Ti7WN8 in Fm-3m, #225 by r²SCAN => bulk modulus 309 GPa
2H-WTe2 by r²SCAN+rVV10 => bulk modulus 41 GPa
CoRh2S4 in C2/m, #12 by r²SCAN+rVV10 => bulk modulus 161 GPa
Ag5Hf2F13 in P-1, #2 by r²SCAN+rVV10 => bulk modulus 80 GPa
Li2MnTiO4 in P4122, #91 by r²SCAN+U => bulk modulus 112 GPa
Cr2Al3SiC in Fd-3m, #227 by GGA-PBEsol => bulk modulus 138 GPa
CsTi3Bi4Se in P6/mmm, #191 by r²SCAN+rVV10 => bulk modulus 32 GPa
HfTe in P4/nmm by r²SCAN+rVV10 => bulk modulus 54 GPa
Y2SbO2 in I4/mmm, #139 by r²SCAN => bulk modulus 80 GPa
V2PtC in P63/mmc, #194 by r²SCAN => bulk modulus 259 GPa
Ni2CuH3 in I4/mmm, #139 by r²SCAN => bulk modulus 194 GPa
Ca5CdWO6F6 in P1, #1 by r²SCAN => bulk modulus 103 GPa